Calculated properties

AlNaSe2O8 in C2/m
functional: DFT (r2SCAN)
average distance from the Na site to its 2 nearest neighbors: 2.429 Å